CsPuNbO6 (space group No. 74) by r²SCAN+U -> volume 17.1 Å3/atom
TaPd9Sb2 (space group No. 123) by r2SCAN -> volume 16.0 Å3/atom
Sr3CaMnTi3O12 (space group No. 28) by r²SCAN+U -> volume 11.5 Å3/atom
YTi2Pt9 (space group No. 123) by r2SCAN -> volume 15.8 Å3/atom
WAlSi (space group No. 153) by r2SCAN -> volume 14.2 Å3/atom
YPtSi2 (space group No. 63) by r2SCAN -> volume 18.1 Å3/atom
Ti3TaC (space group No. 12) by r2SCAN -> volume 15.1 Å3/atom
KLiMgCl4 (space group No. 11) by r²SCAN+rVV10 -> volume 24.6 Å3/atom